First-principles data

r2SCAN+rVV10 run on GeO2(110) (rutile, P4_2/mnm, clean surface), etch step *GeF3 + HF(g) → *GeF3-F + H (on 1 O) (HF splitting its H-F bond; once the site has reacted with 3 HF), 1.07 nm² cell (remark: sensitive to the slab's thickness) finished: ΔZPE_ads (before reaction) = 0.08 eV, zero-point vibrational energy (ZPVE) contribution to the reaction energy from isolated reactants to product = 0.13 eV
HSE06 on r2SCAN geometries run on crystalline InAlP2 (P-4m2) with 6.8×10²⁰ cm⁻³ of Zn impurities at 6.25% Al-site occupancy, ordered alloy, periodic array of neutral dopants, at the undoped r2SCAN lattice, no spin-orbit coupling (remark: not checked against measurements) finished: penetration of the Fermi level into the valence band of the impurity-free host with as many holes in a uniform negative background = 0.233 eV
rev-vdW-DF2 run on elementary step CH4* → CH3* + H* on the Al/Cu-terminated θ-CuAl2(101) surface (remark: this method missed its lab check) finished: barrier height from the adsorbed reactant to the transition state = 1.62 eV, TS energy vs. gas-phase reactant = 1.50 eV
transition-state theory on HSE06-D3(BJ)//r2SCAN+rVV10 with a CCSD(T) cluster correction run on amorphous SiO2 bearing 2.1 trimethylsiloxy groups and 2.1 OH groups per nm², etch step (*O)3Si(OH) + HF(g) + NH3(g) → (*O)3SiF + H2O(g) + NH3(g) (HF replacing OH, with NH3 as the proton's relay), at the Si that starts bonded to O at 1.60, O at 1.61, O at 1.62 and O at 1.65 Å, whose 1.62 Å bond breaks, 1.45 nm² cell (remark: r2SCAN+rVV10 missed its lab check on barriers; a proton is already shared or passed in the adsorbed state; one patch of a glass that a learned potential made; one site of one small amorphous model; the products lie above the transition state) finished: log10 of the rate constant in s⁻¹ for passage from the adsorbed state through the TS at 25 °C = -3.8, log10 of the rate constant in s⁻¹ for passage from the adsorbed state through the TS at 250 °C = 3.3, log10 of the rate constant in s⁻¹ for passage from the adsorbed state through the TS at 600 °C = 7.1
ωB97X-D3(BJ) run on the product complex of the gas-phase ligand exchange Rh(hfac)(CO)2 + AlCl3 → RhCl(CO)2 + Al(hfac)Cl2, singlet; hfac: hexafluoroacetylacetonate finished: Al–O distance (bond formed in the reaction) = 1.85 Å, Mayer bond order of the new Al–O bond made by the reaction = 1.36
PBE0-D3(BJ)//ωB97X-D3(BJ) run on gas-phase dissociation RuH(iPr-amd)(CO)2 → RuH(CO)2 + iPr-amd, iPr-amd: N,N'-diisopropylacetamidinato (remark: not checked against measurements) finished: bond dissociation energy D_0 = 4.18 eV
HSE06 run on oxygen vacancy near the interface between Al2O3 and As-terminated GaAs(001), 2.5 Å into the amorphous Al2O3 from interface 1, the upper As-terminated (001) face of GaAs against Al2O3, at a site bonded to 3 Al (remark: one site in one model; a lower structure may be missing; this method missed its lab check) finished: effective electron correlation energy, U_eff, of the defect in charge state +1 = -0.38 eV
r2SCAN+rVV10 run on hydroxylated (-111) face of monoclinic-phase ZrO2 with bridge-bonded OH at an areal density of 4.5 nm⁻², band of the Zr-O stretch of O bonded to Mo and three Zr (mixed with the Mo-O stretch of O bonded to Mo and three Zr; Zr-O stretch of O bonded to Mo and Zr; one mode per cell) at the reacting site after the step O-H* + MoO2Cl2 → O-MoO2Cl* + HCl, 1.3 nm² cell (remark: the product may have lower forms) finished: average length of the bonds undergoing the stretching vibration = 2.208 Å, Cartesian force constant of the bonded pair projected onto the bond axis = 2.7 eV/Å²
LAK on r2SCAN geometries run on amorphous gallium-zinc oxide (1:5 Ga:Zn), Zn atom (bonded to 4 O at 1.92 to 2.05 Å) (the lower in coupling of 2 such), defect-free, quenched sample 6 (remark: such values missed their lab check; a learned potential made the glass) finished: zinc-67 quadrupolar coupling C_Q = 12.9 MHz
harmonic transition-state theory on optB88-vdW//rev-vdW-DF2 run on the reaction SiH3Cl* → SiH2Cl* + H* on Si-terminated C54-TiSi2(111) precovered with 1.7 C6H6 per nm², 1.82 nm² cell (remark: the same calculation in rev-vdW-DF2 missed its lab check on clean surfaces' barriers) finished: log10 of the site-normalized backward rate constant in s⁻¹ at unit coverages, 300 °C = 8.2, log10 of the reactive sticking coefficient at 300 °C, neglecting site blocking by the layer = 0.0
LAK on r2SCAN geometries run on substitutionally Br-doped w-CdS (P6₃mc), Br_S at 2.78% site fraction of the S sublattice, 5.5×10²⁰ cm⁻³, periodic array of neutral dopants, at the undoped r2SCAN+rVV10 lattice, no spin-orbit coupling (remark: the same calculation in HSE06 missed its lab check) finished: optical band gap widening of the undoped host with the same number of electrons in the rigid-band model = 1.026 eV, electron optical mass (pristine host, rigid-band model, same carrier concentration) = 0.382 m₀, unscreened plasmon energy of the undoped host at matched electron density in the rigid-band approximation (RBA) = 1.41 eV
r²SCAN run on amorphous gallium-zinc oxide (5:1 Ga:Zn), Ga atom (bonded to 5 O; 3.55 Å from the defect) at interstitial H (charge -1; as H on metal; nearest metals Ga at 1.5 Å, Ga at 2.7 Å, Ga at 2.8 Å, Ga at 3.2 Å and Zn at 3.4 Å) (remark: such values missed their lab check; a learned potential made the glass; usually not the lowest form at this charge) finished: C_Q (e²qQ/h) of ⁷¹Ga = -25.7 MHz, quadrupolar asymmetry = 0.40